Simulation summary

| Formula | System | Theory | Remark | Result |
|---|---|---|---|---|
| In-Ga-O in the amorphous phase (In:Ga at. ratio 1:2) | O atom (bonded to 2 In and 2 Ga; to 2 In and 1 Ga without the defect; 2.43 Å from the defect) at an O vacancy holding one H (charge +1; as H on metal; the missing O was bonded to 1 In and 3 Ga; nearest metals Ga at 1.9 Å, Ga at 1.9 Å, Ga at 2.4 Å, In at 2.7 Å and Ga at 3.2 Å) | r²SCAN | not checked against measurements; a learned potential made the glass; without the cell's charged background, about 0.2 eV higher per unit of positive charge; with the core hole its sign may differ | O 1s XPS binding energy shift (initial-state approximation) referenced to the mean of all O sites in the defect-free film 0.24 eV; O 1s binding energy shift without final-state effects, relative to the same atom in the absence of the defect 0.37 eV |
| Ni substitution for Ti at the (113) TB of C54 TiSi2 | in place of one titanium atom 0.5 Å off the boundary plane, one impurity atom per 0.72 nm², indexed with a < b < c | r²SCAN | not checked against measurements | solute segregation energy, referenced to a substitutional site in bulk TiSi2 (negative values favour segregation) -0.39 eV |